Calculated properties

formula; system; theory; remark; Gibbs energy rise at 25 °C (between the two points that set ωB97M-V's barrier) [kJ/mol]
the aqueous cleavage of the Si-Ge bond of Si(GeH3)(OH)2-GeH3 (a cluster model of SiGe) by HO2⁻ (keeping its O-O bond); 3 further explicit waters, etchant at 1 mol/L, associative path; B3LYP-D4/C-PCM; "this method missed its lab check; ωB97M-V's barriers for Ge and SiGe are far above those from measured etch rates"; 51.7